First-principles data

r²SCAN+rVV10 predicts that a free-standing brookite TiO₂ nanosheet with (001) faces and 6 cation layers (2 adsorbed HF per face per 50 Å² surface unit cell, indices based on a 9.2 × 5.4 × 5.1 Å unit cell) (remark: not checked against measurements) has a surface stress along the 5.44 Å cell edge (tensile positive) of 0.28 N/m, a surface stress component perpendicular to the 5.44 Å axis (positive in tension) of -0.63 N/m and an unsigned shear surface stress along the cell's 5.44 Å side of 0.02 N/m.